DFT results

Crystal, Symmetry, Theory, Frequency of the lowest Γ-point optical mode (negative values denote imaginary frequencies) [cm⁻¹]
BaCrPO6, P312, MACE-MPA-0 (machine-learned potential), 93.18